First-principles data

1. CoAgGe2 (Pmn21, orthorhombic): PET-OMat-S (machine-learned potential) lowest zone-center optical phonon frequency (negative if imaginary) 39.25 1/cm